At the r²SCAN+rVV10 level, a free-standing (201) film of 3 cation layers cut from antipolar orthorhombic (Pbca) Hf0.5Zr0.5O2 (indexed on a 10.0 × 5.2 × 5.1 Å cell, Hf and Zr in alternate planes, bare) (remark: this method missed its lab check; the film left that phase as it relaxed, and what it became depends on the search) shows a change from the bulk in the spacing between cation layers 1 and 2 (counted from the face with the higher vacuum level) of -8.3 % and a change from the bulk in the spacing between cation layers 2 and 3 (counted from the face with the higher vacuum level) of -8.0 %.
At the r²SCAN+rVV10 level, a free-standing ZrO2 slab (parent phase: polar orthorhombic Pca21, orientation: (101), cation layers: 8) (polar axis along c, N-for-O substitution on the positive face and H⁺ adsorption on the negative face, 1 of each per 37 Å² cell) (remark: not checked against measurements) shows a change from the bulk in the spacing between cation layers 1 and 2 (counted from the polarization's positive face) of -27.2 %, a change from the bulk in the spacing between cation layers 2 and 3 (counted from the polarization's positive face) of 9.2 %, a change from the bulk in the spacing between cation layers 3 and 4 (counted from the polarization's positive face) of -2.4 %, a change from the bulk in the spacing between cation layers 4 and 5 (counted from the polarization's positive face) of 1.6 %, a change from the bulk in the spacing between cation layers 5 and 6 (counted from the polarization's positive face) of -1.6 % and a change from the bulk in the spacing between cation layers 6 and 7 (counted from the polarization's positive face) of 5.3 %.
At the r²SCAN+rVV10 level, a free-standing (001) slab of monoclinic (P21/c) HfO2 with 6 cation layers (nothing adsorbed on either face) (remark: this method missed its lab check) shows a change from the bulk in the spacing between cation layers 1 and 2 (counted from the surface, mean of both faces) of 1.6 %, a change from the bulk in the spacing between cation layers 2 and 3 (counted from the surface, mean of both faces) of 1.3 % and a change from the bulk in the spacing between cation layers 3 and 4 (counted from the surface, mean of both faces) of 1.1 %.
At the r²SCAN+rVV10 level, a free-standing (110) film of 8 cation layers cut from zinc blende (F-43m) ZnO (indexed on a 4.5 × 4.5 × 4.5 Å cell, bare) (remark: this method missed its lab check) shows a change from the bulk in the spacing between cation layers 1 and 2 (counted from the surface, mean of both faces) of -17.8 %, a change from the bulk in the spacing between cation layers 2 and 3 (counted from the surface, mean of both faces) of 4.9 %, a change from the bulk in the spacing between cation layers 3 and 4 (counted from the surface, mean of both faces) of -2.3 % and a change from the bulk in the spacing between cation layers 4 and 5 (counted from the surface, mean of both faces) of 1.8 %.